Within transition-state theory on optB88-vdW//r2SCAN+rVV10, MoCl5 adsorbed on a full inhibitor layer of tris(dimethylamino)(methyl)silane (bound by SiMe(NMe2)3 + H* → SiC5H15N2* + C2H7N; 1.4 per nm²) on amorphous SiO2 with 4.1 OH per nm² (1.45 nm² cell, gas at 10 Pa) (remark: not checked against measurements; one patch of a glass that a learned potential made; the adsorbed precursor is ionized, so this holds only at about one per cell; the slab has a lower form; with estimated vibrations) is found to have a log10 of the equilibrium fractional coverage by the intact molecule, ignoring reactions (400 °C) of -6.2.
Within transition-state theory on ωB97M-V//r2SCAN+rVV10, (cyclopentadienyl)tris(dimethylamido)hafnium adsorbed on a full inhibitor layer of CF3COOH (bound by CF3COOH + NH2* → C2O2F3* + NH3; 3.4 per nm²) on a-Si₃N₄ surface bearing 4.3 NH₂ groups and 4.3 NH groups per nm² (10 Pa gas pressure, 1.16 nm² cell) (remark: not checked against measurements; one patch of a glass that a learned potential made; the slab has a lower form; with estimated vibrations) is found to have a log10 of the equilibrium fractional coverage by the intact molecule, ignoring reactions (250 °C) of -7.5.
(1-ethyl-1,4-cyclohexadiene)(ethylbenzene)ruthenium adsorbed on a full inhibitor layer of ethanol (bound by EtOH → C2H5O* + ½ H2; 5.7 per nm²), less one molecule per cell, on bare Ru(0001) (1.57 nm² cell, gas at 10 Pa) was studied in transition-state theory on optB88-vdW//r2SCAN+rVV10 (remark: not checked against measurements; the inhibitors move aside, over an unknown barrier; with estimated vibrations), where its log10 of the equilibrium fractional coverage by the intact molecule, ignoring reactions (250 °C) equals -7.7.
Within transition-state theory on r2SCAN+rVV10, HfI4 adsorbed on a full inhibitor layer of pyridine (bound by pyridine → C5H4N* + ½ H2; 4.7 per nm²) on bare tungsten(110) (10 Pa gas pressure, 1.48 nm² cell) (remark: not checked against measurements; with estimated vibrations) is found to have a log10 of the equilibrium fractional coverage by the intact molecule, ignoring reactions (250 °C) of -10.2.